Calculated properties

With r²SCAN+rVV10, from the Fermi surface, we obtain for ScZn10Al2 [Immm, orthorhombic] an average plasma frequency of 5.05 eV.
Calculations on K2PdH3 [Cmcm, orthorhombic] with r²SCAN+rVV10, from the Fermi surface yield an average plasma frequency of 2.53 eV.
With r²SCAN, from the Fermi surface, we obtain for PdRhO2 [P63/mmc] an average plasma frequency of 3.32 eV.
With r²SCAN+rVV10, from the Fermi surface, we obtain for TlBa2CaCu2O7 [P4/mmm] an average plasma frequency of 2.42 eV.
Calculations on perovskite NaWO3 with PBEsol, from the Fermi surface yield an average plasma frequency of 5.41 eV.
With r²SCAN+rVV10, from the Fermi surface, we obtain for LuHf5CoTe2 [Amm2, orthorhombic] an average plasma frequency of 3.26 eV.
Calculations on Sc6IrSb2 [P-62m, hexagonal] with PBE, from the Fermi surface yield an average plasma frequency of 2.06 eV.
With r²SCAN, from the Fermi surface, we obtain for NbIr2B2 [Cc, monoclinic] an average plasma frequency of 2.45 eV.
Calculations on LiLuPd2 [P4/mmm] with r²SCAN, from the Fermi surface yield an average plasma frequency of 4.21 eV.
Calculations on KCd2As2 [I4/mmm, tetragonal] with r²SCAN, from the Fermi surface yield an average plasma frequency of 3.00 eV.
Calculations on Y8Ru4N3 [P4/mmm, tetragonal] with r²SCAN+rVV10, from the Fermi surface yield an average plasma frequency of 4.02 eV.
With r²SCAN, from the Fermi surface, we obtain for Zr2NiN [Cmcm, orthorhombic] an average plasma frequency of 3.90 eV.
With r²SCAN, from the Fermi surface, we obtain for Ti2Al [I4/mmm, tetragonal] an average plasma frequency of 3.63 eV.
Calculations on KAg3O4 [Pm-3n, cubic] with r²SCAN, from the Fermi surface yield an average plasma frequency of 2.81 eV.
With r²SCAN+rVV10, from the Fermi surface, we obtain for BaCu6P2 [P4/mmm, tetragonal] an average plasma frequency of 4.49 eV.
With r²SCAN, from the Fermi surface, we obtain for Cs3Rh6Bi2As4 [I4mm, tetragonal] an average plasma frequency of 3.03 eV.